{"formula": "Ag2ZnSiO4", "sg": "Pc, No. 7", "case": "under biaxial strain of +0.8% in the (001) plane", "xc": "r²SCAN", "average electron effective mass [m_e]": 0.34}
{"formula": "InGaAs2", "sg": "P3m1, No. 156", "xc": "PBEsol0", "calculated Eg (direct) [eV]": 1.088, "expt.": "Ga0.5In0.5As (alloy, F-43m): band gap = 0.75 eV"}
{"formula": "Nb3GaN", "sg": "Cmcm, No. 63", "case": "under biaxial strain of -0.8% in the (001) plane", "xc": "HSE", "near-Fermi-level density of states (DOS, window half-width ≈ 0.2 eV) [states/eV per atom]": 0.398, "E(ε) − E(0) [meV atom⁻¹]": 2.401, "average in-plane normal stress (+ tensile, − compressive) [GPa]": -3.379}
{"formula": "LaZnGa", "sg": "Ima2, No. 46", "xc": "r2SCAN+SOC", "enthalpy of formation [eV per atom]": -0.60}
{"formula": "Mn6IrCo", "sg": "P4/mmm, No. 123", "xc": "r²SCAN", "mean atomic volume [Å³/atom]": 10.9}
{"formula": "CaCoRh4P2", "sg": "Immm, No. 71", "xc": "RPA@r2SCAN", "remark": "doubtful: it includes the strain energy of another functional's geometry", "enthalpy of formation [eV per atom]": -0.62}
{"formula": "LaY2ScP4", "sg": "Imma, No. 74", "case": "under biaxial strain of -1.5% in the (001) plane", "xc": "r²SCAN", "E(ε) − E(0) [meV atom⁻¹]": 5.899, "average in-plane normal stress (+ tensile, − compressive) [GPa]": -2.749}
{"formula": "CoPt3Ni2Si3", "sg": "Imm2, No. 44", "case": "+0.5% strain applied along the [001] axis", "xc": "DFT-LDA", "near-Fermi-level density of states (DOS, window half-width ≈ 0.2 eV) [states/eV per atom]": 0.688}
{"formula": "Ge2S3Se", "case": "atomically thin sheet, cell parameters taken from Sn2S3Se", "xc": "HSE", "average electron effective mass [m_e]": 0.35}
{"formula": "Cr3Si-type V3Pt", "xc": "HSE", "Poisson's ratio (Hill)": 0.289, "longitudinal acoustic velocity (polycrystalline average) [km s⁻¹]": 6.218, "vt (polycrystal) [km s⁻¹]": 3.389, "θD from elastic constants [K]": 472.6}
{"formula": "HfVSeTe3", "sg": "Pm", "xc": "GGA-PBEsol", "remark": "doubtful: it includes the strain energy of another functional's geometry", "enthalpy of formation [eV per atom]": -0.64}
{"formula": "YLu2Sc3Pd6", "sg": "Immm", "case": "+1% uniaxial strain along [001], other dimensions held", "xc": "PET-OMat-S (machine-learned potential)", "E(ε) − E(0) [meV atom⁻¹]": 0.847, "stress along the uniaxial loading direction (positive for tension) [GPa]": 1.362}
{"formula": "Ni2AgSn6", "sg": "C2/m", "xc": "r²SCAN", "mean atomic volume [Å³/atom]": 21.6}
{"formula": "ScZrFeGe2", "sg": "C2/m, No. 12", "xc": "GAM", "mean atomic volume [Å³/atom]": 16.7}
{"formula": "VIrCoSn", "sg": "F-43m, No. 216", "case": "cell parameters taken from MnIrCoSn", "xc": "PBEsol+DMFT", "long-time d-shell moment in the paramagnet (maximum over sites) [μB]": 1.289, "largest unscreened (instantaneous) d-shell local moment [μB]": 2.153}
{"formula": "RhCo3", "sg": "P-6m2", "xc": "GGA-PBEsol", "cell parameter a [Å]": 2.554, "unit-cell parameter c [Å]": 8.074, "D_calc [g cm⁻³]": 10.19, "average nearest-neighbour interatomic distance [Å]": 2.460}